| crystal | symmetry | system | functional | calculated band gap [eV] | observed |
|---|---|---|---|---|---|
| Co3InSnS2 | R-3m | - | GW (G₀W₀@PBE) | 0.5 | - |
| Mo2SSe2Te | P3m1 | - | B3LYP | 1.3 | - |
| monoclinic HfO₂ | P2₁/c, #14 | (001)-plane biaxial strain: -2.25% | HSE06@PBE | 6.0 | unstrained HfO2 (monoclinic, P21/c): band gap = 5.7 eV |
| trigonal BaSrCaMgSi₂O₈ | P3m1, #156 | [0001] axis strained by +3%, remaining dimensions unchanged | PBE0@PBE | 6.9 | - |